Q: What does vdW-DF-cx+U give for LaPdSb in F-43m (on the lattice of ErPdSb)?
A: The calculated direct gap Eg,dir is 0.992 eV.

Q: What does PBEsol give for tetragonal As4 Cd1 Ge2 Mg1 in I-4?
A: The calculated direct gap Eg,dir is 0.258 eV.

Task: estimate the B3PW91 result for orthorhombic Bi1 F3 in Cmcm.
Answer: calculated direct gap Eg,dir 6.818 eV

Task: estimate the WC result for monoclinic Al1 Cd1 Cu1 Se3 in Cm (keeping the CuCdAlS3 lattice).
Answer: calculated direct gap Eg,dir 0.684 eV

Task: estimate the HSEsol result for chalcopyrite CuGaSe2 in I-42d ((110) plane strained biaxially by +2.25%, remaining dimensions unchanged).
Answer: calculated direct gap Eg,dir 1.236 eV, ΔE vs. the undeformed cell 10.69 meV atom⁻¹ and average in-plane stress (tensile positive) 3.375 GPa
Experiment gives unstrained CuGaSe2 (I-42d) a band gap of 1.68 eV (bulk).

Task: estimate the HSEsol result for tetragonal Ca1 O2 Sr1 in I4_1/amd.
Answer: calculated direct gap Eg,dir 4.919 eV

Q: What does HSE06 give for trigonal Cd1 Pb5 S5 Se1 in P3m1 (under uniaxial strain of +1% in the [0001] direction)?
A: The calculated direct gap Eg,dir is 1.013 eV, the ΔE vs. the undeformed cell is 0.463 meV atom⁻¹ and the stress along the uniaxial loading direction (positive for tension) is 0.576 GPa.

Q: What does TM give for monoclinic Br2 Hf1 I4 Li2 in C2/m?
A: The calculated direct gap Eg,dir is 2.208 eV.

Task: estimate the HSE06 result for monoclinic Ca2 Cd3 Se4 Te1 in Cm.
Answer: calculated direct gap Eg,dir 1.945 eV

Q: What does vdW-DF3-opt1 give for monoclinic Ca1 Cd2 Cs2 S4 in C2/m (under uniaxial strain of -1.2% in the [100] direction)?
A: The calculated direct gap Eg,dir is 1.825 eV.

Q: What does DD-RSH-CAM give for tetragonal Ag1 Cl7 Cs2 in I4/mmm (under uniaxial strain of +1.6% in the [001] direction)?
A: The calculated direct gap Eg,dir is 2.554 eV.

Task: estimate the RS-DDH result for monoclinic Pt2 S3 Se3 Ti1 in Cm ((001) biaxial strain, ε = -2.25%).
Answer: calculated direct gap Eg,dir 0.810 eV

Q: What does evGW@r²SCAN give for Li2NaInCl6 in R3 (-2.4% biaxial strain in the (10-10) plane)?
A: The calculated direct gap Eg,dir is 7.316 eV.

Task: estimate the mTASK result for chalcopyrite ZnGeAs2 ((110) biaxial strain, ε = +2.4%).
Answer: calculated direct gap Eg,dir 0.744 eV
Experimentally, unstrained ZnGeAs2 (I-42d) has a band gap of 1.15 eV.

Q: What does HSE06+D3(BJ) give for monoclinic O3 S1 in P2_1/c ((010) plane strained biaxially by +3%, remaining dimensions unchanged)?
A: The calculated direct gap Eg,dir is 7.841 eV.

Q: What does LDA give for monoclinic Cs1 Li2 Na1 S4 Sn2 in Cm?
A: The calculated direct gap Eg,dir is 1.563 eV.